First-principles data

Within HISS+SOC, the (010) surface of RbHg2InTe4 (space group I222) (8.8 Å film) is found to have an ionization energy of 6.12 eV. Within DFT (PBEsol), a neutral vacancy on the Cu sublattice (V_Cu) (4-fold site) in tetragonal Ca2Cu3ZnGe4 (space group P-4m2) (30-atom cell, μ_i = μ_i(pure element)) is found to have a ΔE_f of 1.15 eV.